Simulation summary

Compound, Functional, Remark, Result
cubic LiCl(100)/cubic ZnS(100) interface, r²SCAN+rVV10 with HSE06 band edges, -, valence band discontinuity ΔE_v (positive if higher in LiCl) -2.72 eV; conduction band discontinuity ΔE_c (positive if higher in LiCl) 1.77 eV
Fm-3m KCl(100) on Ia-3d Y3Al5O12(100), r²SCAN+rVV10 with HSE06 band edges, -, valence band discontinuity ΔE_v (positive if higher in KCl) -0.339 eV; conduction band discontinuity ΔE_c (positive if higher in KCl) 0.00747 eV
orthorhombic LaInO3(100)/tetragonal CuGaSe2(110) interface, r²SCAN+rVV10 with HSE06 band edges, -, valence band discontinuity ΔE_v (positive if higher in LaInO3) -2.41 eV; conduction band discontinuity ΔE_c (positive if higher in LaInO3) 0.573 eV
cubic RbF(100)/C-type Pr2O3(100) interface, r²SCAN+rVV10 with HSE06 band edges, 4f levels left out, valence band discontinuity ΔE_v (positive if higher in RbF) -3.24 eV; conduction band discontinuity ΔE_c (positive if higher in RbF) -0.542 eV
rhombohedral Al2O3(0001)/rhombohedral Sb2TeSe2(0001) interface, r²SCAN+rVV10 with HSE06 band edges, -, valence band discontinuity ΔE_v (positive if higher in Al2O3) -1.92 eV; conduction band discontinuity ΔE_c (positive if higher in Al2O3) 5.77 eV
Fm-3m CaF2(111) on R-3c TeO3(10-11), r²SCAN+rVV10 with HSE06 band edges, -, valence band discontinuity ΔE_v (positive if higher in CaF2) -0.437 eV; conduction band discontinuity ΔE_c (positive if higher in CaF2) 5.91 eV
cubic CdS(110)/tetragonal AlInP2(100) [zincblende (110)] interface, r²SCAN+rVV10 with HSE06 band edges, -, valence band discontinuity ΔE_v (positive if higher in CdS) -0.911 eV; conduction band discontinuity ΔE_c (positive if higher in CdS) -0.987 eV
"cubic SrTiO3(100)/cubic ZnSe(100) interface, fit 2", r²SCAN+rVV10 with HSE06 band edges, -, valence band discontinuity ΔE_v (positive if higher in SrTiO3) -1.57 eV; conduction band discontinuity ΔE_c (positive if higher in SrTiO3) -0.572 eV
Fm-3m YN(100) on R-3m MgCN2(01-12), r²SCAN+rVV10 with HSE06 band edges, -, valence band discontinuity ΔE_v (positive if higher in YN) 2.14 eV; conduction band discontinuity ΔE_c (positive if higher in YN) -1.82 eV
cubic BaS(100)/hexagonal GaN(10-10) interface, r²SCAN+rVV10 with HSE06 band edges, -, valence band discontinuity ΔE_v (positive if higher in BaS) 0.0462 eV; conduction band discontinuity ΔE_c (positive if higher in BaS) -0.0881 eV
orthorhombic YAlO3(001)/rhombohedral BiAlO3(11-20) interface, r²SCAN+rVV10 with HSE06 band edges, -, valence band discontinuity ΔE_v (positive if higher in YAlO3) -0.460 eV; conduction band discontinuity ΔE_c (positive if higher in YAlO3) 3.22 eV
rhombohedral CsICl2(11-20)/monoclinic Zn3Mo2O9(001) interface, r²SCAN+rVV10 with HSE06 band edges, -, valence band discontinuity ΔE_v (positive if higher in CsICl2) 0.361 eV; conduction band discontinuity ΔE_c (positive if higher in CsICl2) -0.838 eV
tetragonal WO3(001)/cubic Cs2SnCl6(100) interface, r²SCAN+rVV10 with HSE06 band edges, -, valence band discontinuity ΔE_v (positive if higher in WO3) -1.38 eV; conduction band discontinuity ΔE_c (positive if higher in WO3) -3.63 eV
rhombohedral AlF3(10-14)/fluorite CaF2(110) interface, r²SCAN+rVV10 with HSE06 band edges, -, valence band discontinuity ΔE_v (positive if higher in AlF3) -1.19 eV; conduction band discontinuity ΔE_c (positive if higher in AlF3) 0.0643 eV
Pnma Li3PO4(101) on R-3m LiRhO2(10-14), r²SCAN+rVV10 with HSE06 band edges, -, valence band discontinuity ΔE_v (positive if higher in Li3PO4) -2.78 eV; conduction band discontinuity ΔE_c (positive if higher in Li3PO4) 1.80 eV
cubic InAs(110)/rhombohedral RbTmO2(10-14) interface, r²SCAN+rVV10 with HSE06 band edges, 4f levels left out, valence band discontinuity ΔE_v (positive if higher in InAs) 1.66 eV; conduction band discontinuity ΔE_c (positive if higher in InAs) -3.17 eV